{"formula": "CaY2CrO6", "sg": "R-3", "case": "-1% biaxial strain in the (0001) plane", "xc": "PET-OMat-S (machine-learned potential)", "cell volume per atom [Å³/atom]": 12.9}
{"formula": "SnC", "sg": "P63mc, hexagonal", "case": "+3% (0001) biaxial strain", "xc": "PBEsol", "cell volume per atom [Å³/atom]": 16.6}